DFT results

(010)-oriented monoclinic CaMg₅Sn₆ surface in #12, t_film = 21.5 Å
functional: MACE-MPA-0 (machine-learned potential)
remark: doubtful
surface formation energy: 0.51 J/m^2

(112̄0)-oriented rhombohedral Fe₂CoNi surface in #160, t_film = 6.2 Å
functional: PBEsol
remark: doubtful: the cells may differ in a second way, such as a distortion that only some of them made, so their differences needn't come from the stated change
surface formation energy: 2.70 J/m^2

Cd5ZnSe6 in P31m, (10-10) surface, 19.1 Å film
functional: Stillinger-Weber (force field)
surface formation energy: 0.79 J/m^2

Hf2RuAu6 in C2/m, (001) surface, 6.2 Å film
functional: r2SCAN
surface formation energy: 1.56 J/m^2

CaCuPtGe2 in I-4m2, (100) surface, 4.2 Å film
functional: rev-vdW-DF2
remark: doubtful: it includes the strain energy of another functional's geometry
surface formation energy: 0.97 J/m^2

α-AgVO3 in C2/c, (001) surface, 5.3 Å film
functional: PBEsol
surface formation energy: 0.40 J/m^2

(001)-oriented orthorhombic Ca₃FeN₃ surface in #63, t_film = 7.4 Å
functional: MS1
remark: doubtful: it includes the strain energy of another functional's geometry
surface formation energy: 0.81 J/m^2

(100)-oriented orthorhombic Ti₂RuCoSi₂ surface in #31, t_film = 7.6 Å
functional: HISS
remark: doubtful: it includes the strain energy of another functional's geometry
surface formation energy: 2.84 J/m^2